Calculated properties

a-SiO2 with a surface OH coverage of 4.1 per nm², reaction O-[C3H9Si]* + Ir(acac)3 → O-Ir(acac)2* + [C3H9Si]acac (Ir(acac)3 = tris(acetylacetonato)iridium) at a full inhibitor layer of (dimethylamino)trimethylsilane (bound by SiMe3(NMe2) + H* → SiC3H9* + C2H7N; 2.8 per nm²), A = 1.45 nm² per cell by ωB97M-V//r²SCAN+rVV10 (remark: not checked against measurements; crowded by its periodic images; from a constrained structure, not a true saddle; one patch of a glass that a learned potential made; the slab has a lower form) → E_TS − E_IS, with the adsorbed state as initial state (IS) 4.65 eV
otherwise hydrogen-covered silicon (001)-(2×1) surface, reaction SiHCl* → Si* + HCl(g) (elimination from an adsorbed fragment; the group's Cl leaves with one of its own H atoms) bridging neighbouring atoms of two dimers in one row (Si and Si), A = 2.36 nm² per surface cell by r²SCAN+rVV10 (remark: not checked against measurements; the reference surface relaxed to a lower form) → E_act 2.46 eV, reverse barrier from the adsorbed products 0.42 eV